First-principles data

r2SCAN+U gives Cs2CuFe3F12 (P-1, #2) a magnetic moment of 0.17 μB per atom.

r²SCAN gives SrZnBiH (P3m1, #156) an E_f of -0.63 eV atom⁻¹.

r2SCAN shifted to the HSE06 gap gives Na4Np3PuS8 (R-3m, #166) a refractive index in the long-wavelength limit of 2.56, an electronic dielectric constant of 6.54, a refractive index at a wavelength of 589 nm of 2.59, a Δn (long-wavelength limit) of 0.551, a birefringence at a wavelength of 589 nm of 0.619 and an optical absorption edge at 1 μm⁻¹ (direct transitions only) of 1.41 eV.

r²SCAN gives Ti4C2O (C2/m, #12) an average Ti Bader charge of 1.38 e, an average C Bader charge of -2.03 e and an average O Bader charge of -1.48 e.

HSE06 gives Ag2AsO4 (Fddd, #70) a calculated energy gap for one spin direction of 2.73 eV.

r2SCAN+rVV10 gives Tl3ErSb2S6 (C2/m, #12) a dNN(Er–S) of 2.72 Å, a dNN(Sb–S) of 2.75 Å and a dNN(Tl–S) of 3.17 Å.

r2SCAN+rVV10 predicts that Ti2IrTe6 (C2/m, #12) has a N(EF) including spin-orbit coupling of 0.27 per eV per atom.

r²SCAN gives Ba2Pt6GaAs (R-3m, #166) an electric field gradient Vzz at Ba of -7.15 ×10²¹ V/m², a Ba quadrupolar asymmetry parameter ηQ of 0.00, a Ba quadrupolar coupling magnitude of 40.8 MHz, a highest Ba NQR frequency of 20.4 MHz, an electric field gradient Vzz at Ga of -11.3 ×10²¹ V/m² and a Ga quadrupolar asymmetry parameter ηQ of 0.00.

r²SCAN gives Na3Li2IrO6 (C2/m, #12) a magnetisation μ0M of 0.19 T and a spin polarisation at the Fermi level of 100 %.

r²SCAN predicts that Ti10Sn3Sb3 (P-62m, #189) has a calculated band gap in the presence of spin-orbit coupling of 0.00 eV.

r2SCAN+U shifted to the HSE06 gap predicts that Ca2MnGeO6 (P21/c) has a refractive index in the long-wavelength limit of 2.26, an electronic dielectric constant of 5.12, a refractive index at a wavelength of 589 nm of 2.40, a Δn (long-wavelength limit) of 0.012, a birefringence at a wavelength of 589 nm of 0.015 and an optical absorption edge at 1 μm⁻¹ (direct transitions only) of 3.08 eV.

r²SCAN predicts that Y8Cu2S (C2/m) has a V/N of 27.5 Å³ per atom.

HSE06 gives SrTa2F11 (Ibam) a calculated energy gap for one spin direction of 8.07 eV.

r2SCAN+rVV10 gives Ba5AsI5 (C2/m, #12) a resistivity × MFP, worst axis of 68.5 ×10⁻¹⁶ Ω m².

r²SCAN predicts that ScZr3Al2 (Pnma, #62) has an average Bader volume of Sc of 14.0 Å3, an average Bader volume of Zr of 20.9 Å3 and an average Bader volume of Al of 24.3 Å3.

r²SCAN predicts that Sr2MnGaS5 (P1, #1) has a valence-band separation Ev1 − Ev2 within the VBM spin channel of 0.01 eV.